Simulation summary

With hybrid DFT (HSE06), we obtain for the point defect B_Si in eulytite (bismuth orthosilicate) (1 of 6 replaced) a substitution energy E_sub of 4.71 eV. With rev-vdW-DF2, we obtain for HfTiZr2Se2O10 in Cm a cell volume per atom of 13.1 Å³ per atom. With DFT (PBEsol), we obtain for the (100) surface of V5Al in Cmmm (6.4 Å film) a surface energy of 2.62 J/m². Calculations on Al2CoFe(110) surface in Fm-3m (film thickness 4.0 Å) with PBEsol+DMFT yield a largest screened d-shell local moment in the paramagnetic phase of 1.765 Bohr magnetons and a largest unscreened (instantaneous) d-shell local moment of 2.230 Bohr magnetons. Calculations on Ni3AuSb8 in R-3 with DFT (r2SCAN) yield a lattice parameter a of 9.034 Å and a lattice parameter c of 11.01 Å. Calculations on lithium hydrosulfide in Ama2 with AM05 yield a theoretical band gap of 3.35 eV. Calculations on a neutral Cd-on-Pb antisite in Pb2CdSe2Te in P-3m1 (24-atom cell, from the pure elements) with DFT (LDA) (remark: doubtful: it includes the strain energy of another functional's geometry) yield a defect formation energy of 0.50 eV. With DFT (PBEsol), we obtain for Sr2MgSb2 in Cmc21 a me* of 0.27 mₑ. Calculations on O substituting for N (site 2 of 3) in Hf5TiC3N3 in P3m1 (1 in 9) with BEEF-vdW yield a DOS within ~0.4 eV of EF of 0.259 states/eV per atom. With MACE-MPA-0 (machine-learned potential), we obtain for AlTa2O6(100) surface in P42/mnm (film thickness 9.3 Å) a surface energy of 0.99 J/m². Calculations on ordered AlP0.4Sb0.6 in I-4m2 with HSE12s yield a theoretical band gap of 1.25 eV. Calculations on Ni5Pd2Co in R3m with MACE-MPA-0 (machine-learned potential) yield an elastic constant C44 of 81.89 GPa and a Hill-averaged Poisson ratio of 0.307. Calculations on the (101) surface of Nb5Cr4Fe in P4/mmm (12.0 Å film) with hybrid DFT (HSE06) yield a DOS within ~0.2 eV of EF of 0.645 states/eV per atom, a spin polarization near EF of -31.14 % and a largest local spin magnetic moment μ_spin of 3.777 Bohr magnetons. With DFT (LDA), we obtain for Sc substituting for Hg in HgTe in P3221 (1 in 12) (remark: doubtful: it includes the strain energy of another functional's geometry) a substitution energy E_sub of -2.06 eV. With DFT (LDA), we obtain for cadmium cyanamide(110) surface in I-42d (film thickness 13.8 Å) an electron affinity (EA) of 4.20 eV. Calculations on the neutral point defect V_Sb in AlSbSe4 in C2/m (supercell of 36 atoms) with r²SCAN+D3(BJ) yield a DOS within ~0.4 eV of EF of 0.194 states/eV per atom. Calculations on Sn2InAu8(100) surface in C2/m (film thickness 22.1 Å) with DFT (LDA) yield a theoretical band gap of 0.00 eV. Calculations on Ag2CaLi2P2(10-11) surface in R-3m (film thickness 10.9 Å) with hybrid DFT (HSE06) yield an electron affinity (EA) of 2.89 eV. Calculations on the point defect O_F in scheelite-type lithium scandium tetrafluoride (1 of 16 replaced) with r²SCANh (remark: doubtful) yield a theoretical largest energy gap near the Fermi level of 3.747 eV. Calculations on a neutral Sc-on-Ag antisite in La2ScAg in P4mm (32-atom cell) with DFT (PBEsol) yield a DOS within ~0.4 eV of EF of 1.367 states/eV per atom. Calculations on Hf substituting for Zr in Zr2Zn3In3 in Pmmm (1 in 8) with r²SCAN+SOC (remark: doubtful: it includes the strain energy of another functional's geometry) yield a substitution energy E_sub of 0.54 eV. With rev-vdW-DF2, we obtain for the neutral point defect V_Mg in HfSc3Mg2 in P4/mmm (24-atom supercell, elemental reference states) (remark: doubtful: it includes the strain energy of another functional's geometry) a defect formation energy of 1.82 eV. With DFT (r2SCAN), we obtain for AgZn2GaS4 in I-42m a me* of 0.19 mₑ. With DFT (r2SCAN), we obtain for Mg3HfZr2N6 in C2/m a theoretical density of 6.322 g cm⁻³, an average nearest-neighbour interatomic distance of 2.221 Å, a lattice parameter a of 5.541 Å, a lattice parameter b of 9.598 Å, a lattice parameter c of 5.439 Å and a conventional unit-cell parameter β of 109.9 deg.